Computed values

molybdenum ruthenium cobalt silicide Mo3RuCo2Si3 [P3m1, trigonal], (11-20) surface plane, film 3.9 angstroms in thickness | r2SCAN meta-GGA | mean distance to the nearest neighbour 2.261 Å | distance between the film's outermost nuclei 2.342 Å | shortest distance between two atoms 2.212 Å
Ca2SiO4 [C2/c], (001) surface, 8.9 Å film | HSE06 hybrid DFT | ionization energy 7.5 eV
SnGe2SiTe8 [P-4, tetragonal] | r2SCAN meta-GGA (remark: doubtful: it relaxed to a cell whose proportions differ from the given one's by over 8%) | hole mass (harmonic mean over directions) 0.416 m_e
Pd13Tl9 [P-3m1], neutral Pd vacancy (site 3 of 4), 44-atom cell, Tl-rich | r2SCAN meta-GGA | formation energy 0.5 eV
barium copper germanide Ba2CuGe3 [Fmmm, orthorhombic], V_Ge⁰ (site 1 of 2), relative to the pure elements, supercell of 24 atoms | r2SCAN meta-GGA | formation energy 2.0 eV
intermetallic Ru4Ir(10-11) surface [R-3m, rhombohedral], film 6.9 angstroms in thickness | r2SCAN meta-GGA | surface energy 3.1 J/m²
Si6CGe5 [P1, triclinic], V_Si⁰ (site 2 of 3), relative to the pure elements, supercell of 36 atoms | PET-MAD-S 1.6 (machine-learned potential) | formation energy 2.3 eV
titanium niobium carbide TiNb3C3 [R3m, rhombohedral], (11-20) surface plane, film 7.7 angstroms in thickness | rev-vdW-DF2 | work function 3.8 eV
ZnCs2SbH [P2_1/m, monoclinic] | r2SCAN meta-GGA | volume 36 Å³ per atom
TlCuS [P4/nmm], Cl substituting for S, 1 in 8 | SCAN (remark: doubtful: it includes the strain energy of another functional's geometry) | substitution energy -0.1 eV
ScSbTe3(010) surface [Pnma, orthorhombic], film 4.2 angstroms in thickness | WC | ionization energy 5.3 eV
intermetallic CrPd2Au6(010) surface [C2/m, monoclinic], film 4.0 angstroms in thickness | PET-OMat-S (machine-learned potential) (remark: not the ground state) | surface energy 1.1 J/m²
RuRhCoAl [P3m1], (11-20) surface, 4.1 Å film | r2SCAN+rVV10 | work function 4.3 eV
Ta7Mo [P2/m], Nb substituting for Ta (site 2 of 4), 1 in 28 | GGA-PBEsol | density of states within about 0.4 eV of the Fermi level 1.210 states/eV per atom
Zn3TeS2 [Cmc2_1, orthorhombic] | DD-r2SCANH | theoretical band gap 3.2 eV
intermetallic CoCu3In6(11-20) surface [P3m1, trigonal], film 8.9 angstroms in thickness | GGA-PBEsol | work function 4.3 eV
Mn2Sr2BaSi4O14 [C2, monoclinic], V_Mn⁰ (10-fold site), relative to the pure elements, supercell of 46 atoms | r2SCAN+rVV10 | formation energy 6.5 eV
intermetallic Sc4Zr [I4/m, tetragonal] | GGA-PBEsol | bulk modulus 62 GPa
indium niobate(010) surface [P2/c, monoclinic], film 17.4 angstroms in thickness | r2SCAN+SOC | surface energy 0.9 J/m²
Ga3Se2S [P3m1], Te substituting for Se (site 4 of 4), 1 in 12 | PET-OMat-S (machine-learned potential) (remark: doubtful: it includes the strain energy of another functional's geometry) | substitution energy 0.6 eV
CeTeCl [P4/nmm, tetragonal] | GGA-PBEsol | lattice constant a 4.399 Å | lattice constant c 8.133 Å | density 6.396 g/cm³ | mean distance to the nearest neighbour 3.037 Å | mean distance from Te to its 13 nearest neighbours 3.563 Å
intermetallic Sr2CaZn9(100) surface [C2/m, monoclinic], film 9.0 angstroms in thickness | r2SCAN meta-GGA | mean distance to the nearest neighbour 2.710 Å | distance between the film's outermost nuclei 8.064 Å | shortest distance between two atoms 2.448 Å
cadmium mercury selenide CdHg2Se3 [Cc, monoclinic], (010) surface plane, film 19.5 angstroms in thickness | r2SCAN meta-GGA | surface energy 0.3 J/m²
FeNi2 [P-62m], (10-10) surface, 5.9 Å film | HSE06 hybrid DFT | theoretical band gap 0.0 eV
intermetallic NbW5Mo4(101) surface [P4/mmm, tetragonal], film 12.4 angstroms in thickness | GGA-PBEsol | surface energy 3.8 J/m²
wurtzite silicon carbide, H_Si, 1/24 substitution | MGGAC | net spin moment of the cell 3.001 μB | largest spin moment on one atom 0.395 μB
intermetallic MgIn8Bi6 [R-3, rhombohedral], Pb_Bi, 1/12 substitution | r2SCAN meta-GGA | substitution energy 0.1 eV
barium scandium lead oxide Ba3ScPb2O9 [P-3m1, trigonal], V_Pb⁰, relative to the pure elements, supercell of 30 atoms | SevenNet-0 (machine-learned potential) (remark: doubtful: the cell, or its vacuum, may be too small for this result) | formation energy 7.8 eV
Fe2Al3 [I4/mmm], neutral Al-on-Fe antisite, 25-atom cell | PBEsol+DMFT | largest lasting moment of a d shell in the paramagnet 0.275 μB | largest instantaneous moment of a d shell 1.622 μB
intermetallic Mg3Y3Ir2Zn [P31m, trigonal], La_Y, 1/9 substitution | BEEF-vdW | substitution energy 0.1 eV
Zn4Al3 [P63/m], (0001) surface, 11.5 Å film | HSE06 hybrid DFT | work function 3.9 eV
lithium iridium oxide Li4IrO4 [I4/m, tetragonal], (101) surface plane, film 9.8 angstroms in thickness | r2SCAN+D3(BJ)-ATM (remark: not the ground state) | magnetic moment 0.3 μB per atom